formula & space group & system & functional & remark & result & experiment \\
\hline
LuSi2NbO8 & I-4, No. 82 & neutral O monovacancy (site 1 of 2), periodic cell with 60 atoms & HSE12 & - & calculated widest band gap in the vicinity of the Fermi level 2.340 eV; calculated occupied-unoccupied gap 2.311 eV & - \\
wurtzite-stannite Cu2HgSiS4 & - & substitutional Ru on the Cu site, 1 out of 8 & HSEsol & - & calculated widest band gap in the vicinity of the Fermi level 1.165 eV; calculated occupied-unoccupied gap 1.165 eV; net spin magnetisation per cell 3 μB; largest local spin magnetic moment μ_spin 1.954 μB & - \\
α-PbO2-type GeO2 & - & substitutional Ni on the Ge site, 1 out of 8 & r2SCAN+rVV10 & - & calculated widest band gap in the vicinity of the Fermi level 1.559 eV; calculated occupied-unoccupied gap 1.228 eV & undoped GeO2 (amorphous): optical gap = 5.63 eV \\
Ga2AlSb3 & Cc, No. 9 & substitutional P on the Sb site (site 1 of 3), 5.56% P doping & DD-r2SCANH & - & calculated widest band gap in the vicinity of the Fermi level 0.995 eV; calculated occupied-unoccupied gap 0.995 eV & - \\
Cd2HgSTe2 & I-4m2, No. 119 & substitutional Sb on the S site, 1 out of 5 & HSE06 & - & calculated widest band gap in the vicinity of the Fermi level 0.256 eV; calculated occupied-unoccupied gap 0.256 eV; net spin magnetisation per cell 1 μB; largest local spin magnetic moment μ_spin 0.356 μB & - \\
orpiment (As2S3) & P21/c, No. 14 & substitutional Sb on the S site (site 1 of 3), 1 out of 24 & DD-RSH-CAM & doubtful & calculated widest band gap in the vicinity of the Fermi level 1.354 eV & undoped As2S3 (monoclinic, P21/c): band gap = 2.5 eV \\
AgCrTiS4 & I212121, No. 24 & - & HSE06 & - & calculated widest band gap in the vicinity of the Fermi level 0.593 eV; calculated occupied-unoccupied gap 0.593 eV; largest local spin magnetic moment μ_spin 2.917 μB & - \\
Na2Ga2O2SSe & Pm & neutral S-on-Se antisite, 32-atom cell & LDA & - & calculated widest band gap in the vicinity of the Fermi level 2.250 eV; calculated occupied-unoccupied gap 2.250 eV & - \\